TiCo2Pd intermetallic (space group #123); r²SCAN; net magnetization 0.5 μ_B/atom
Rb2La2PuO6 (space group C2/m); r²SCAN; net magnetization 0.4 μ_B/atom
Gd3MgPdCd2Ga2 (space group Amm2); r²SCAN; net magnetization 2.5 μ_B/atom
La2PuS5 (space group Pnma); r²SCAN; net magnetization 0.5 μ_B/atom